We ran optB86b-vdW on the neutral Ge self-interstitial (Ge_i) in GeSi2 (P63/mmc, no. 194) (36-atom host supercell, Si-rich regime) (remark: doubtful: it includes the strain energy of another functional's geometry) and found that its formation energy is 2.9 eV. When the (0 1 0) surface plane of Mg2Zn3SSe4 (Cm, no. 8) (4.0 Å thick film) is calculated with HSEsol, the computed energy band gap is 3.7 eV.